Computed values

[B3LYP-D4/C-PCM with 12 explicit outer waters] [Sc(OH)3(H2O)3] in aqueous solution, octahedral, singlet: mean Sc–O(hydroxo) distance = 2.031 Å, mean scandium–oxygen distance for inner-sphere water ligands = 2.263 Å, average number of H-bonds donated to outer-shell waters = 7.3, average hydrogen-bond number ⟨NHB⟩ (donor: outer waters, acceptor: solute) = 5.3